Simulation summary

GeZnS2 (space group P4mm) (at 6 GPa) was studied in LDA, where its density of states N(E) averaged over approximately E_F ± 0.2 eV equals 0.296 states/eV per atom and its ⟨v_F⟩ equals 5.070 10⁵ m/s.
Within r²SCAN, SnMoSSe3 (space group P3m1) is found to have a density of states N(E) averaged over approximately E_F ± 0.2 eV of 0.325 states/eV per atom.
HfN (space group P63/mmc) was studied in LAK, where its density of states N(E) averaged over approximately E_F ± 0.2 eV equals 0.245 states/eV per atom.
NbV4Mo (space group F-43m) was studied in PBEsol (remark: doubtful), where its density of states N(E) averaged over approximately E_F ± 0.2 eV equals 0.580 states/eV per atom.
Within PBEsol, ZrTa2Si6 (space group C222) is found to have a density of states N(E) averaged over approximately E_F ± 0.2 eV of 0.224 states/eV per atom.
Cu6SnGe (space group Pmm2) was studied in revPBE, where its density of states N(E) averaged over approximately E_F ± 0.2 eV equals 0.273 states/eV per atom.
B2 WMo was studied in LDA, where its density of states N(E) averaged over approximately E_F ± 0.2 eV equals 0.516 states/eV per atom and its ⟨v_F⟩ equals 6.596 10⁵ m/s.
Within PBE, delta-TiH2 (space group Fm-3m) is found to have a density of states N(E) averaged over approximately E_F ± 0.2 eV of 0.584 states/eV per atom and a ⟨v_F⟩ of 1.896 10⁵ m/s.